Computed values

1. Ca₄Cd₃Ag (Im3̄m): MS-B86bl (remark: doubtful: it includes the strain energy of another functional's geometry) energy of formation -0.32 eV/atom
2. Y₂ScZn (P4mm), Ca(Y) defect (next to 1 Sc, 8 Y and 4 Zn), 1 in 16: vdW-DF2 (remark: doubtful: it includes the strain energy of another functional's geometry) substitution energy 0.11 eV
3. Ru₄CoAl₅ (P4/mmm), (101)-oriented surface, 11.6 Å film: DFT-PBEsol work function 4.02 eV
4. In₃Ga₃As₄Sb₂ (Pm), V(As)⁰ defect (site 3 of 4), 24-atom cell, from the pure elements: DFT-HSE06 defect formation energy 2.35 eV
5. ZrS (P4/nmm), Lu substituting for Zr, 1 in 16: DFT-PBEsol density of states within about 0.4 eV of the Fermi level 0.578 states/eV per atom
6. Ta₃Si₅C₈ (P3m1), Ge(C) defect (site 3 of 8), 12.5% Ge: DFT-r2SCAN density of states within about 0.4 eV of the Fermi level 0.296 states/eV per atom
7. Ti₃AlC (R3̄m), S(C) defect, 1 in 7: DFT-r2SCAN lattice constant a 5.950 Å, lattice constant c 7.290 Å, mean distance from the doped site to its 6 nearest neighbours 2.247 Å, change in volume per atom 2.951 %
8. TlCrO₂Cl₂ (Pmm2): DFT-r2SCAN net moment 0.50 μB/atom
9. Zr₂Ni₂Sn (P4₂/mnm), (100)-oriented surface, 14.0 Å film: DFT-r2SCAN surface energy 1.99 J/m2
10. BaSbO₂Cl (Cmcm): MACE-MPA-0+D3(BJ) (machine-learned potential) energy of formation -2.34 eV/atom
11. Nb14RuPt (Cmmm): SOGGA density of states within about 0.4 eV of the Fermi level 0.962 states/eV per atom
12. ZrNb3N4 (P-6m2), (11-20) surface, 7.5 Å film: vdW-DF3-opt1 calculated band gap 0.00 eV
13. Mg₁₄YSc (P4/mmm): DFT-r2SCAN energy of formation -0.02 eV/atom
14. LaAg2O4 (I41/a), neutral He interstitial, 28-atom cell, from the pure elements: rev-vdW-DF2 (remark: doubtful: it includes the strain energy of another functional's geometry) defect formation energy 2.16 eV
15. Co₄ZrNbGe₄ (Cmmm): DFT (LDA) (remark: doubtful: it includes the strain energy of another functional's geometry) energy of mixing from Co2ZrGe2 and Co2NbGe2 in the I4/mmm structure 0.447 meV/atom
16. CsLiPbSe₂, slab model of the (001) surface, about 10 Å thick (on the ordered crystal's own axes), with Tl for the outermost Cs: DFT-PBEsol ionization energy 4.71 eV
17. Ti2PdN (P63/mmc), neutral Ti vacancy, 32-atom cell: r2SCAN+SOC density of states within about 0.4 eV of the Fermi level 0.707 states/eV per atom
18. SrCaPb (Pnma), Ga(Pb) defect, 1 in 8: PET-OMat-S+D3(BJ) (machine-learned potential) substitution energy 0.97 eV
19. LaSc5Al4 (P4/mmm): DFT-HSE06 calculated band gap 0.00 eV
20. Ta₅Si₃ (Fmmm), Ag(Ta) defect (11-fold site), 1 in 20: WC (remark: doubtful: it includes the strain energy of another functional's geometry) substitution energy 2.53 eV
21. InSe₂ (C2/m): rVV10 volume 27.2 Å³/atom
22. FePt₂ (P6̄2m), (101̄0)-oriented surface, 12.7 Å film: DFT-HSE06 density of states within about 0.2 eV of the Fermi level 0.402 states/eV per atom, spin polarisation near the Fermi level -44.14 %, largest spin moment on one atom 3.697 μB
23. TiIn₃ (I4/mmm), (100)-oriented surface, 4.2 Å film: DFT-r2SCAN work function 4.02 eV
24. TaNbNiSi₂ (Cm): DFT-r2SCAN transverse speed of sound in a polycrystal 3.899 km/s, elastic Debye temperature 533.8 K
25. YHf₂Rh₃ (P4/mmm): PET-OMat-S (machine-learned potential) energy of formation -0.88 eV/atom
26. Ru₃Al₂B₂ (Cmmm): MS-B86bl density of states within about 0.4 eV of the Fermi level 0.392 states/eV per atom
27. LiYPtGe (F4̄3m): DFT-HSE06 volume 17.1 Å³/atom
28. RbNaMg₂P₂ (P4mm), V(P)⁰ defect (site 1 of 2), 24-atom cell: mTASK calculated gap between filled and empty levels 0.000 eV
29. Ca₅Mg₄Y (P4/mmm), (110)-oriented surface, 10.9 Å film: HSEsol (remark: doubtful) density of states within about 0.2 eV of the Fermi level 0.798 states/eV per atom
30. Hf₅Pd₃ (P4/mmm), (110)-oriented surface, 9.1 Å film: r2SCAN+SOC work function 3.89 eV
31. InGa6AlN8 (P-4m2), neutral Ga vacancy (site 2 of 2), 32-atom cell: DD-RSH-CAM (remark: doubtful) calculated widest gap near the Fermi level 1.413 eV
32. Fe₉Mo₃Co₂ (Amm2): DFT-r2SCAN (remark: doubtful) volume 12.4 Å³/atom